3R-niobium diselenide (space group #160) | r2SCAN+D3(BJ) (remark: without LO-TO splitting) | maximum zone-center phonon frequency (no LO-TO splitting) 285 1/cm
RuAgCu2 (space group #25) | PBEsol (remark: without LO-TO splitting) | maximum zone-center phonon frequency (no LO-TO splitting) 232 1/cm
Y6C3Se2S (space group #12), 3 GPa | PBEsol (remark: without LO-TO splitting) | maximum zone-center phonon frequency (no LO-TO splitting) 468 1/cm
NaBaHgAs (space group #216) | PBEsol (remark: without LO-TO splitting) | maximum zone-center phonon frequency (no LO-TO splitting) 132 1/cm